1. AlTiO₃ (P1, #1): r2SCAN+U rms displacement u_rms of Al along [100] at T = 298 K 0.057 Å, root-mean-square displacement of aluminum atoms along b at 298 K 0.059 Å, √⟨u_c²⟩ of Al at 298 K 0.059 Å, rms displacement u_rms of Ti along [100] at T = 298 K 0.058 Å, root-mean-square displacement of titanium atoms along b at 298 K 0.059 Å, √⟨u_c²⟩ of Ti at 298 K 0.058 Å
2. Mn2CrTaO6 (R3), at 300 K: r2SCAN+U median mean free path Λ of thermal energy carriers 80 nm, median speed of heat-carrying phonons 3.4 km s⁻¹, median phonon lifetime (heat-carrying modes) 18 ps
3. Ba₄MnSb₃O₁₂ (Im3̄m, #229): r2SCAN+U one-dimensional rms displacement of Ba atoms at 0 K 0.036 Å, one-dimensional rms displacement of Mn atoms at 0 K 0.042 Å, one-dimensional rms displacement of Sb atoms at 0 K 0.029 Å, one-dimensional rms displacement of O atoms at 0 K 0.062 Å
4. BaGa₄O₇ (Pmn2₁, #31): DFT (r2SCAN) orientation-averaged linear expansion coefficient α(300 K) 7.1 ×10⁻⁶ K⁻¹, mean CLTE, 300 K to 1000 K 8.3 ×10⁻⁶ K⁻¹, fully quasi-harmonic thermal expansion coefficient at 300 K 7.3 ×10⁻⁶ K⁻¹, average Gruneisen parameter at 300 K 0.39, (∂P/∂T)_V at 300 K 0.84 MPa/K, zero-point volume expansion 0.58 % of volume
5. SrYScTe₄ (P2/m, #10): r2SCAN with spin–orbit coupling (remark: The undoped crystal's own electrons and holes change the coefficient by 10 μV/K or more up to 10¹⁸ per cm³ at 600 K and up to 10¹⁹ at 900 K, and the second set's often at heavier doping and lower temperature too. Those values hang on the gap, and on giving electrons and holes the same relaxation time. r2SCAN usually makes a gap too narrow. HSE06 gives these bands a gap of 0.73 eV) undoped Seebeck coefficient at 300 K 142 μV/K, undoped Seebeck coefficient at 600 K 47 μV/K, undoped Seebeck coefficient at 900 K 11 μV/K
6. BaNiSn₃ (I4mm, #107): DFT (r2SCAN) average on-site IFC (Ba) 71 N/m, average on-site IFC (Ni) 94 N/m, average on-site IFC (Sn) 87 N/m
7. Au₃O₄ (P2₁/c, #14): DFT (r2SCAN) average vibrational frequency of the gold atoms 136 1/cm, average vibrational frequency of the oxygen atoms 428 1/cm
8. SrNiC₂ (Amm2, #38): HSE06 with spin–orbit coupling σ_c/τ (undoped, 300 K) 0.00013 ×10¹⁸ per Ω m s, σ_c/τ (undoped, 600 K) 0.050 ×10¹⁸ per Ω m s, σ_c/τ (undoped, 900 K) 0.48 ×10¹⁸ per Ω m s